First-principles data

VNbO4 [P21/c] by HSEsol => total magnetic moment per atom 0.33 Bohr magnetons per atom